Calculated properties

At the LDA on r2SCAN+rVV10 geometries level, a free-standing (010) slab of polar orthorhombic (Pca21) Hf₀.₅Zr₀.₅O₂ with 2 cation layers (polar axis c, Hf and Zr in alternate planes, in-plane lattice relaxed, with areas as cut, bare) (remark: not checked against measurements; the film left that phase as it relaxed, and what it became depends on the search) shows a surface excess energy per unit area relative to the parent crystal, averaged over both sides of 1.797 J/m2, a ΔE_tot w.r.t. the bulk P21/c phase of 1532.9 meV per cation and a magnitude of the vacuum potential step across the slab of 0.00 eV. According to PBEsol on r2SCAN+rVV10 geometries, a substrate-free ZrO₂ film 8 cation layers thick, cut parallel to the (110) plane of the cubic Fm-3m crystal (bare) (remark: not checked against measurements; the film left that phase as it relaxed, and what it became depends on the search) has a surface excess energy per unit area relative to the parent crystal, averaged over both sides of 1.195 J/m2, a ΔE_tot w.r.t. the bulk P21/c phase of 483.6 meV per cation and a magnitude of the vacuum potential step across the slab of 0.00 eV.